Calculated properties

At the RPBE//r2SCAN+rVV10 level, the reaction Sn-O-H* + SiCl4 → Sn-O-SiCl3* + HCl (next cycle's ligand exchange; following O-H* + SnCl4 → O-SnCl3* + HCl and then O-SnCl3* + H2O → O-SnCl2(OH)* + HCl and then O-SnCl2(OH)* + H2O → O-SnCl(OH)2* + HCl and then O-SnCl(OH)2* + H2O → O-Sn(OH)3* + HCl; the grafted Sn is bonded to one O and one OH of the surface) on (101) surface of α-cristobalite SiO$_2$ with 4.9 Q³ silanols per nm² (cell area 1.63 nm²) (remark: not checked against measurements; the starting surface has a lower form) shows an adsorption energy before reaction (negative if bound) of 0.28 eV, a reaction energy (from the separated reactants to the separated products) of -0.09 eV, a reaction energy (from the separated reactants to the separated products, at the best site found) of -0.02 eV, a reaction energy (from the separated reactants to the adsorbed products, before desorption) of -0.08 eV and a desorption energy of the gaseous product of -0.01 eV. According to ωB97M-V//r2SCAN+rVV10 with a CCSD(T) cluster correction, the reaction Ga(CH3)3(g) + H* → Ga(CH3)2* + CH4(g) (exchange with a surface group; the two bonds swap partners) at a surface Ge atom on H-terminated Ge(110) (1.36 nm² supercell) (remark: not checked against measurements) has an adsorption energy before reaction (negative if bound) of -0.46 eV, a reaction energy (from the separated reactants to the separated products) of -1.08 eV, a reaction energy (from the separated reactants to the adsorbed products, before desorption) of -1.25 eV and a desorption energy of the gaseous product of 0.18 eV. According to RPBE//r2SCAN+rVV10, the reaction GeH3SiH3(g) → GeH2SiH3* + H* (dissociative adsorption) at neighbouring atoms of two dimers in one row (bare Si and bare Si) on clean Si(001)-(2×1) surface (cell area 2.36 nm²) (remark: not checked against measurements) has an adsorption energy before reaction (negative if bound) of 0.06 eV, a reaction energy (from the separated reactants to the product) of -1.50 eV and a reaction energy (from the separated reactants to the product, at the best site found) of -1.45 eV.